Computed values

Compound; Case; Functional; Remark; Electron-impact ionization rate coefficient (Maxwellian electrons, kT = 2 eV) [m³/s]; Electron-impact ionization rate coefficient (Maxwellian electrons, kT = 3 eV) [m³/s]; Electron-impact ionization rate coefficient (Maxwellian electrons, kT = 5 eV) [m³/s]; Electron-impact ionization rate coefficient (Maxwellian electrons, kT = 10 eV) [m³/s]
gaseous GaH(NEtMe); name: (ethylmethylamido)hydridogallium; binary-encounter-Bethe (BEB) theory on G0W0 levels//ωB97X-D3(BJ); not checked against measurements; 7.2e-16; 4.5e-15; 2.4e-14; 1.1e-13
gaseous Sb(OH)3; name: trihydroxoantimony; binary-encounter-Bethe (BEB) theory on G0W0 levels//ωB97X-D3(BJ); not checked against measurements; 1.6e-16; 1.6e-15; 1.1e-14; 6.4e-14
gaseous TiHF2; name: difluorohydridotitanium; binary-encounter-Bethe (BEB) theory on G0W0 levels//ωB97X-D3(BJ); not checked against measurements; 1e-16; 8.9e-16; 6.4e-15; 3.6e-14
gaseous Ir(iPr-amd); name: (N,N'-diisopropylacetamidinato)iridium; binary-encounter-Bethe (BEB) theory on G0W0 levels//ωB97X-D3(BJ); not checked against measurements; 4.7e-15; 2e-14; 8.4e-14; 3.3e-13
gaseous ZrEt; name: ethylzirconium; binary-encounter-Bethe (BEB) theory on G0W0 levels//ωB97X-D3(BJ); "not checked against measurements; a ground state's spin is unsure"; 3.4e-15; 1.3e-14; 4.7e-14; 1.5e-13
gaseous 1,3-C4F6; name: hexafluoro-1,3-butadiene; binary-encounter-Bethe (BEB) theory on G0W0 levels//ωB97X-D3(BJ); not checked against measurements; 1.1e-16; 1.1e-15; 8.5e-15; 5.8e-14
gaseous Sn(allyl)2; name: bis(allyl)tin; binary-encounter-Bethe (BEB) theory on G0W0 levels//ωB97X-D3(BJ); not checked against measurements; 1.3e-15; 7.7e-15; 4e-14; 1.7e-13
gaseous SeCl(OSiMe3); name: chloro(trimethylsiloxo)selenium; binary-encounter-Bethe (BEB) theory on G0W0 levels//ωB97X-D3(BJ); not checked against measurements; 5.8e-16; 4.6e-15; 3e-14; 1.6e-13